Calculated properties

| compound | system | theory | remark | log10 of the rate of crossing the barrier in s⁻¹ (from the gas at 1 Torr, per free site, 100 °C) | log10 of the rate of crossing the barrier in s⁻¹ (from the gas at 1 Torr, per free site, 200 °C) | log10 of the rate of crossing the barrier in s⁻¹ (from the gas at 1 Torr, per free site, 300 °C) | log10 of the rate of crossing the barrier in s⁻¹ (from the gas at 1 Torr, per free site, 400 °C) | log10 of the rate constant of crossing the barrier in s⁻¹ (from the adsorbed state, 100 °C) | log10 of the rate constant of crossing the barrier in s⁻¹ (from the adsorbed state, 200 °C) |
|---|---|---|---|---|---|---|---|---|---|
| α-cristobalite SiO2(101) with 4.9 single silanols per nm² | reaction Si-O-H* + GaMe3 → Si-O-GaMe2* + CH4 (next cycle's ligand exchange; following O-H* + SiCl4 → O-SiCl3* + HCl and then O-SiCl3* + H2O → O-SiCl2(OH)* + HCl and then O-SiCl2(OH)* + H2O → O-SiCl(OH)2* + HCl and then O-SiCl(OH)2* + H2O → O-Si(OH)3* + HCl; the grafted Si is bonded to one O of the surface), 1.63 nm² cell | transition-state theory on HSE06-D3(BJ)//r2SCAN+rVV10 | r2SCAN+rVV10 missed its lab check on barriers | 1.5 | 1.3 | 1.2 | 1.1 | 3.6 | 5.6 |